We ran vdW-DF on In substituting for Al (site 1 of 2) in D022 VAl3 in I4/mmm (1 in 27) (remark: doubtful: it includes the strain energy of another functional's geometry) and found that its energy of substitution is 1.51 eV. We ran DFT (r2SCAN) on Ga substituting for Ge in GeSi3C3Sn in P3m1 (1 in 4) and found that its energy of substitution is -0.29 eV.